Interstitial C in rhombohedral Bi2Se3 [R-3m] was studied in DD-RSH-CAM (remark: a charge may not be stable; a lower state may be missing; spin-orbit coupling matters here, and is left out; this method missed its lab check), where its E(2-/0) - E<sub>VBM</sub> equals 0.64 eV and its E<sub>CBM</sub> - E(2-/0) equals 0.10 eV.

Within HSE06, nitrogen substituting for oxygen in orthorhombic HfO<sub>2</sub> (hafnia) [Pca2<sub>1</sub>, orthorhombic] (3-fold Hf-coordinated O site, mean distance 2.10 Å, total magnetic moment 1 μB for q = +2 and 0 μB for q = +1, metastable configuration for q = +2) is found to have an E(+/2+) - E<sub>VBM</sub> of 1.53 eV and an E<sub>CBM</sub> - E(+/2+) of 4.56 eV.

Within r2SCAN, nickel substituting for titanium in anatase titanium dioxide [I4<sub>1</sub>/amd, tetragonal] (net spin moment: 0 μB for charge 0, 1 μB for charge -1) (remark: the same atoms are lower as another defect; this method missed its lab check) is found to have an E(-/0) - E<sub>VBM</sub> of 0.98 eV and an E<sub>CBM</sub> - E(-/0) of 1.55 eV.

Co substitutional at the Hf site of freestanding single-layer 1T-HfSe<sub>2</sub> was studied in r2SCAN+rVV10 (remark: depends on the cell's size; a carrier spreads over the cell; such values missed their lab check), where its E(-/0) - E<sub>VBM</sub> equals 0.19 eV, its E<sub>CBM</sub> - E(-/0) equals 0.76 eV and its (0/-1) transition level referenced to vacuum equals -5.71 eV.